Computed values

[vdW-DF-C09] germanium dibromide (P-3m1): polycrystalline shear modulus in the Voigt-Reuss-Hill approximation = 11.90 GPa, Hill Young's modulus EH = 30.40 GPa, C11 = 47.80 GPa, C12 = 14.65 GPa, C13 = 13.79 GPa
[MACE-MPA-0 (machine-learned potential)] PtSnHfTe6 (Cm): polycrystalline shear modulus in the Voigt-Reuss-Hill approximation = 7.30 GPa, Hill Young's modulus EH = 18.64 GPa, νH = 0.276, longitudinal wave velocity of the polycrystalline aggregate = 1.782 km/s, transverse acoustic velocity vT in polycrystalline form = 0.991 km/s, elastic Debye temperature θD = 104.3 K
[DFT-PBEsol] Cs2TlAlCl6 (Fm-3m): polycrystalline shear modulus in the Voigt-Reuss-Hill approximation = 8.67 GPa, Hill Young's modulus EH = 23.13 GPa, C11 = 49.14 GPa, C12 = 10.27 GPa, C44 = 4.70 GPa
[SevenNet-0 (machine-learned potential)] AlCd2AgS4 (Aem2): polycrystalline shear modulus in the Voigt-Reuss-Hill approximation = 15.86 GPa, Hill Young's modulus EH = 43.27 GPa, Γ-point frequency of the computational cell's topmost phonon branch = 429.3 cm-1, energy relative to the ordered I-42m structure = 38.84 meV atom⁻¹, νH = 0.364, longitudinal wave velocity of the polycrystalline aggregate = 4.194 km/s